[rVV10] GeS2 in P4_2/nmc, #137, at p = 2 GPa: calculated Eg (direct) = 0.930 eV
[GGA-PBEsol] CoPtFe5Mn in Amm2, #38: density of states N(E) averaged over approximately EF ± 0.2 eV = 0.799 states/eV per atom, spin polarization P close to the Fermi level = 10.94 %, max. atomic spin moment ms = 2.860 Bohr magnetons
[HISS] PbInPt10 in Pmmm, #47: mean atomic volume = 15.9 Å³ per atom
[SCAN+rVV10] Al2AuCo2IrMn2 in Imma, #74: density of states N(E) averaged over approximately EF ± 0.4 eV = 0.327 states/eV per atom, spin polarization P close to the Fermi level = 47.35 %, max. atomic spin moment ms = 3.578 Bohr magnetons
[MACE-MPA-0 (machine-learned potential)] Hf3Ni4 in I4/mmm: lowest q = 0 optical phonon frequency ν_opt (minus sign if imaginary) = 56.53 cm^-1
[TPSSh] Li4HF3 in Pm-3m, #221, +1.5% [111] uniaxial strain, lateral dimensions fixed: calculated Eg (direct) = 8.243 eV
[HSE] Co3W in Pm-3n, #223, ferromagnetic (111) planes stacked antiferromagnetically: density of states N(E) averaged over approximately EF ± 0.2 eV = 0.185 states/eV per atom, max. atomic spin moment ms = 1.691 Bohr magnetons
[vdW-DF2] CrRbS2O8 in P-3, #147: max. atomic spin moment ms = 2.761 Bohr magnetons
[r²SCAN] Pb3BeS4 in R-3m, #166: mean atomic volume = 22.8 Å³ per atom
[r²SCAN] Pd7In in I4/mmm, -4.5% uniaxial strain along [001], other dimensions held: mean nearest-neighbour distance = 2.726 Å, minimum first-shell distance around In = 2.751 Å, first-shell In bond distance (max.) = 2.794 Å
[r²SCAN] AlHfS2 in R-3m, #166: mean atomic volume = 20.8 Å³ per atom
[LDA (VWN)] Cu6CoNi in P-6m2: magnetization M = 0.20 μB per atom